Formula & Symmetry & Theory & Remark & Result \\
\hline
ZrV$_2$N & P4/nmm, no. 129 & PET-OMat-S (machine-learned potential) & - & elastic stiffness constant C$_{44}$ 46.17 GPa; Poisson's ratio from the Hill-averaged bulk and shear moduli 0.327; longitudinal acoustic velocity (polycrystalline average) 6.681 km s⁻¹; transverse elastic wave velocity in the polycrystal 3.388 km s⁻¹; elastic Debye temperature θ$_D$ 478.9 K \\
Cs5CuO2Te & P4/mmm & SevenNet-0 (machine-learned potential) & - & elastic stiffness constant C$_{44}$ 5.87 GPa; Poisson's ratio from the Hill-averaged bulk and shear moduli 0.315; longitudinal acoustic velocity (polycrystalline average) 2.485 km s⁻¹; transverse elastic wave velocity in the polycrystal 1.292 km s⁻¹; elastic Debye temperature θ$_D$ 127.7 K \\
Cs$_2$AgAuTe$_2$ & P$\bar{6}$m2, no. 187 & PET-MAD-S 1.6 (machine-learned potential) & - & elastic stiffness constant C$_{44}$ 12.45 GPa; Poisson's ratio from the Hill-averaged bulk and shear moduli 0.268; longitudinal acoustic velocity (polycrystalline average) 2.677 km s⁻¹; transverse elastic wave velocity in the polycrystal 1.507 km s⁻¹; elastic Debye temperature θ$_D$ 149.6 K \\
ScCoCuSn & F$\bar{4}$3m, no. 216 & DFT-r2SCAN & - & elastic stiffness constant C$_{44}$ 74.83 GPa; Poisson's ratio from the Hill-averaged bulk and shear moduli 0.329; longitudinal acoustic velocity (polycrystalline average) 5.119 km s⁻¹; transverse elastic wave velocity in the polycrystal 2.583 km s⁻¹; elastic Debye temperature θ$_D$ 347.0 K \\
CoRuF$_6$ & P312, no. 149 & MACE-MPA-0 (machine-learned potential) & - & elastic stiffness constant C$_{44}$ 32.10 GPa; Poisson's ratio from the Hill-averaged bulk and shear moduli 0.285; longitudinal acoustic velocity (polycrystalline average) 4.447 km s⁻¹; transverse elastic wave velocity in the polycrystal 2.438 km s⁻¹; elastic Debye temperature θ$_D$ 345.5 K \\
MnFe$_2$In$_3$ & P4/mmm, no. 123 & PET-OMat-S (machine-learned potential) & not the ground state & elastic stiffness constant C$_{44}$ 45.26 GPa; Poisson's ratio from the Hill-averaged bulk and shear moduli 0.335; longitudinal acoustic velocity (polycrystalline average) 3.623 km s⁻¹; transverse elastic wave velocity in the polycrystal 1.805 km s⁻¹; elastic Debye temperature θ$_D$ 235.1 K \\
TiMo2Al2 & P4/mbm & SevenNet-l3i5 (machine-learned potential) & doubtful: it relaxed to a cell whose proportions differ from the given one's by over 8% & elastic stiffness constant C$_{44}$ 114.0 GPa; Poisson's ratio from the Hill-averaged bulk and shear moduli 0.290; longitudinal acoustic velocity (polycrystalline average) 6.684 km s⁻¹; transverse elastic wave velocity in the polycrystal 3.632 km s⁻¹; elastic Debye temperature θ$_D$ 484.7 K \\
Fe8Co4GaGe3 & P-43m & DFT-r2SCAN & - & elastic stiffness constant C$_{44}$ 139.3 GPa; highest spin magnetic moment among all atomic sites 2.842 μB; Poisson's ratio from the Hill-averaged bulk and shear moduli 0.312; longitudinal acoustic velocity (polycrystalline average) 5.708 km s⁻¹; transverse elastic wave velocity in the polycrystal 2.984 km s⁻¹; elastic Debye temperature θ$_D$ 439.1 K \\